DFT results

With r2SCAN, we obtain for triclinic Ge2S3Se in #1 a cell volume per atom of 25 Å³/atom.

Calculations on tetragonal cobalt nickel silicide CoNiSi4 (101) in #123 (slab thickness = 12.4 Å) with PBEsol yield a work function of 5.0 eV.

Calculations on a neutral In vacancy (site 2 of 2) in YScInN3 in P3m1 (36-atom cell, from the pure elements) with r²SCAN+rVV10 yield a defect formation enthalpy ΔHf of 6.0 eV.

Calculations on a P_O center in tetragonal magnesium oxide MgO in #139 (-1.2% biaxial strain in the (001) plane, 1/16 doping) with PBE yield a ΔE_sub of 9.9 eV.

Calculations on a Fe_Pt center (next to 4 Co, 4 Ni and 4 Pt) in tetragonal intermetallic MnCoPt3Ni3 in #99 (8.33% Fe doping) with PBEsol yield a DOS near EF (about ±0.4 eV) of 1.179 states/eV per atom, a spin polarization near EF of -33.62 %, a net magnetic moment of the simulation cell (spin only) of 34.94 μB and a max. atomic spin moment ms of 3.381 μB.

With LDA, we obtain for the (010) surface of ZrTiSi2 in Pmc21 (15.4 Å film) a work function of 3.7 eV.

With LDA, we obtain for orthorhombic GeSnTe2 in #31 a calculated band-gap energy of 0.0 eV.

With PBEsol, we obtain for B substituting for Si in Ni2SiO4 in Fd-3m (1 in 4) (remark: doubtful) a ΔE_sub of 2.7 eV.